formula  symmetry  system  functional  Sn–F nearest-neighbour bond length for charge -2 [Å]  Sn dopant offset from the lattice site at q = -2 [Å]
rutile magnesium fluoride  #136  Sn-on-Mg substitution  DD-RSH-CAM  2.30  0.04